First-principles data

an O vacancy with added F near the interface of monoclinic HfO2(001) on amorphous SiO2, 0.5 Å into the monoclinic HfO2 from interface 2
functional: HISS
remark: one site in one model; a metastable level in HSE06; includes a wider rearrangement of the stack; the same calculation in HSE06 missed its lab check
trap energy above the monoclinic HfO2 valence band, 0/-1 transition: 4.51 eV